With r2SCAN, we obtain for CsRh3O6 (Cmcm) (remark: the magnetic order is undecided) a largest atomic moment of 0.11 μB, a magnetisation of 0.04 T, a size of the spin polarisation at Fermi level of 50 % and a lead of parallel spins over the best other order of 2 meV per magnetic atom.
With HSE06+D3, we obtain for Mg4CdTe5 (I-4m2) a calculated least direct gap of 3.01 eV, a calculated band gap with spin-orbit coupling of 2.73 eV, a density of 4.36 g/cm³ and an energy above competing phases of 56 meV/atom.
With r2SCAN, we obtain for Pr2TeSe2 (Pnma) a volume of 29 Å³ per atom.
With r2SCAN, we obtain for Cs6W2O9 (Fm-3m) a shear modulus of 7 GPa and a Young's modulus of 19 GPa.
Calculations on Li31MnO8SeCl15 (P2) with r2SCAN yield a density of 2.22 g/cm³, an energy above competing phases of 39 meV/atom and a cohesive energy of 3.69 eV/atom.
Calculations on Cd2CoMnSi2O10 (P-1) with HSE06 yield a calculated least direct gap of 2.00 eV.
With r2SCAN, we obtain for Cr4GeS8 (I-4m2) a largest atomic moment of 2.57 μB, a magnetisation of 0.00 T and a lead of parallel spins over the best other order of -16.6 meV per magnetic atom.
With a fit to the RPA's screening (on r²SCAN's bands), we obtain for cristobalite-like GeSe2 (I-42d) an inverse range of the screening of 1.18 Å⁻¹.
With r2SCAN, we obtain for Ti12Ta8PdPt2Au9C16 (P-3m1) a net moment of 0.0 μB per atom.
With r²SCAN+rVV10, we obtain for SiB6CP6 (R3m) an energy of formation of -0.4 eV per atom.
With r²SCAN+rVV10, we obtain for C (Fd-3m) a calculated least direct gap of 5.90 eV. Experiment gives it a smallest direct gap of 7.3 eV (diamond, 298 K).
With r²SCAN+U, we obtain for NiFeTi2O6(101) surface (P-1) (on: cation) an adsorption energy of CO on a metal or metalloid ion of -0.67 eV.
With HSEsol, we obtain for CuCd2(BF4)2F6 (P-1) (remark: the magnetic order is undecided) a net moment of 0.0 μB per atom.
Calculations on KAu4In6 (P-6m2) with r2SCAN yield a net moment of 0.0 μB per atom.
With r2SCAN, we obtain for the (30-31) surface of BiAl3Te6 (P-31c) an ionization potential of 5.8 eV.
Calculations on CsTa18Nb4S4 (P4/mmm) with r2SCAN yield a shear modulus of 40 GPa and a Young's modulus of 106 GPa.